First-principles data

NbCoPb [F4̄3m], +3% biaxial strain parallel to (110) / PBEsol / density: 10.84 g/cm³ / mean distance to the nearest neighbour: 2.565 Å / shortest distance from Nb to its first shell of neighbours: 2.544 Å / longest distance from Nb to its first shell of neighbours: 2.687 Å / strain normal to the (110) plane: -2.860 %
VWCO [P3m1] / PBEsol / volume: 11 Å³/atom
LiMnNbO₄ [P4₃22] / PBE+U / formation energy: -2.7 eV/atom
ordered Mg₀.₅Zn₀.₅O [C2] / rigid-ion Morse (force field) / energy relative to the C2/m order: 0.273 meV/atom
GeSi3O8 [Pmmm], +1.6% biaxial strain in the (001) plane / GLLB-SC / mean electron effective mass: 0.44 m_e
KCa₄AsO₃ [P6̄m2], -3% biaxial strain parallel to (101̄0) / mBJ (remark: doubtful) / hole mass (harmonic mean over directions): 3.572 m_e
Cd₄Hg₂S₃Se₃ [P3m1] / r2SCAN / density: 5.970 g/cm³ / mean distance to the nearest neighbour: 2.586 Å / lattice constant a: 4.267 Å / lattice constant c: 20.89 Å / mean distance from the Hg site to its 4 nearest neighbours: 2.624 Å
Ga₂AlBAs₄ [Pm], +1.5% uniaxial deformation along [100], cell otherwise fixed / PBE / mean distance to the nearest neighbour: 2.309 Å / shortest distance from Al to its first shell of neighbours: 2.453 Å / longest distance from Al to its first shell of neighbours: 2.485 Å
SiO2 [C2], -1% biaxial strain in the (001) plane / LDA / calculated band gap: 6.9 eV; vs experiment: unstrained SiO2 (phase not stated): band gap = 9.0 eV (indirect)
Ag₃NiO₃ [P4₂/mnm] / PBE+U / formation energy: -0.4 eV/atom
bismuth antimonide [P6₃/mmc] / PBE+D3(BJ) / bulk modulus: 53 GPa
1T-tantalum diselenide, -1.5% biaxial strain parallel to (0001) / LDA / density of states within about 0.2 eV of the Fermi level: 0.466 states/eV per atom / mean Fermi velocity: 6.110 10⁵ m/s / energy relative to the unstrained cell: 5.000 meV/atom / mean in-plane stress, positive in tension: -2.718 GPa
Ba₂SrCaTi₄O₁₂ [I4/mmm], -1% biaxial strain parallel to (110) / rigid-ion Morse (force field) / volume: 12 Å³/atom
ordered Sn₀.₂₅Si₀.₇₅O₂ [C2], under an applied pressure of 5 GPa / PBEsol / hole mass (harmonic mean over directions): 2.401 m_e
Ba₂Mn₂OSe₂F₂ [I4/mmm], ferromagnetic (101) sheets with alternating magnetization / r2SCAN / largest spin moment on one atom: 4.366 μB
Pb2SSe, sheet, +0.5% biaxial strain in its plane / PBE (remark: doubtful) / electron affinity: 3.0 eV
V₆Mn₁₆Rh₇ [Fm3̄m] / PBE / volume: 15 Å³/atom
Sn₃SeTe₂ [P3̄m1], +2.4% biaxial strain parallel to (0001) / PBE / lowest optical phonon at the zone centre (negative if imaginary): -52.80 cm⁻¹
magnesium tin nitride [P3m1] / SCAN (remark: doubtful: it includes the strain energy of another functional's geometry) / formation energy: -0.3 eV/atom
hafnium diselenide [P3̄m1], under an applied pressure of 2 GPa / PBE+D3(BJ) / lattice constant a: 3.677 Å / lattice constant c: 5.913 Å / density: 8.068 g/cm³ / mean distance to the nearest neighbour: 2.656 Å / mean distance from the Hf site to its 6 nearest neighbours: 2.656 Å; vs experiment: HfSe2 (P-3m1) at ambient pressure: density = 7.46 g/cm³; HfSe2 (hexagonal, P-3m1) at ambient pressure: a = 3.75 Å
MoO3, sheet / LAK / ionization energy: 8.9 eV
ordered W₀.₅Mo₀.₅S₂, two-dimensional (2D) nanosheet, uniaxially strained by +2% along a shortest lattice vector, transverse dimensions unchanged / PBEsol / electron affinity: 4.2 eV
Sb2SSeTe [R3m], -0.75% biaxial strain in the (0001) plane / PBE+D3(BJ) / lowest optical phonon at the zone centre (negative if imaginary): 50.69 cm⁻¹
CdZnTe2 [P-4m2], -0.8% uniaxial strain along [001] / PBEsol / volume: 31 Å³/atom
SrH2 [Fm-3m] / GW (G0W0@PBE) / calculated band gap: 2.8 eV
GeHf₃C₃Sn [P3m1] / PET-OMat-S (machine-learned potential) / volume: 18 Å³/atom
aluminium niobate [Imm2], +1% biaxial strain parallel to (001) / PBEsol / energy relative to the unstrained cell: 1.130 meV/atom / mean in-plane stress, positive in tension: 1.088 GPa
Mn₄HgGaO₇ [P6₃/mmc] / PBE+U / volume: 14 Å³/atom
Re₆Pb₂MnO₁₈ [R3̄m] / r2SCAN / net magnetic moment: 0.3 μB/atom
V₅CN₄ [I4/m] / AM05 / calculated band gap: 0.0 eV
TiPtSe₄ [P3̄m1] / optB88-vdW / calculated band gap: 0.0 eV
Pt₃Cd₃Pb₂ [Pmm2], in the unit cell of Pt₃Cd₃Sn₂ / rSCAN (remark: doubtful) / density of states within about 0.2 eV of the Fermi level: 0.342 states/eV per atom